First-principles data

At the r2SCAN+D3(BJ) level, InAl3As4 (P-43m) shows a calculated band-gap energy of 1.88 eV.

According to HSE06, LuZn2SbSO5 (P1) has a calculated band-gap energy of 2.75 eV.

At the HSE06+D3(BJ) level, CeNI (P4/nmm) shows a calculated band-gap energy of 2.24 eV.

According to WC, CaAg2Se4 (I41/a) has a calculated band-gap energy of 0.00 eV.